DFT results

PbGe (space group Cm, no. 8) / PBEsol / mean distance from the Pb site to its 4 nearest neighbours 3.032 Å
ordered Zn₂PbSe₂Te₀.₅S₀.₅ (space group Cm, no. 8) / r2SCAN / mean distance from the Pb site to its 4 nearest neighbours 3.022 Å
PbGe₅P₆ (space group Cm, no. 8) / r²SCAN+D3(BJ) / mean distance from the Pb site to its 4 nearest neighbours 2.615 Å
ordered Cd₂PbSe₁.₅S₀.₅Te (space group C2, no. 5) / HSE06 / mean distance from the Pb site to its 4 nearest neighbours 3.010 Å
PbSi₂Ge₂ (space group Cm, no. 8) / r2SCAN / mean distance from the Pb site to its 4 nearest neighbours 2.673 Å
Pb2Zn2Se3Te (space group Pm) / r2SCAN / mean distance from the Pb site to its 4 nearest neighbours 3.040 Å
ordered PbSi₀.₅Ge₁.₅ (space group Cm, no. 8) / r2SCAN / mean distance from the Pb site to its 4 nearest neighbours 2.774 Å
PbZn₃SSe₃ (space group Cm, no. 8) / HSE06 / mean distance from the Pb site to its 4 nearest neighbours 2.874 Å
Cu₂HgPbSSe₃ (space group Cm, no. 8) / r2SCAN / mean distance from the Pb site to its 4 nearest neighbours 2.702 Å
PbZn₃TeSe₃ (space group Pm, no. 6) / HSE06 / mean distance from the Pb site to its 4 nearest neighbours 2.949 Å
PbHg₂S₃ (space group Cc, no. 9), keeping the CdHg₂S₃ lattice / r2SCAN (remark: doubtful: a control may not isolate what it is meant to, or may not be quite as described) / mean distance from the Pb site to its 4 nearest neighbours 2.851 Å
ordered Pb₂Si₀.₅Ge₂.₅ (space group Cm, no. 8) / r2SCAN / mean distance from the Pb site to its 4 nearest neighbours 2.811 Å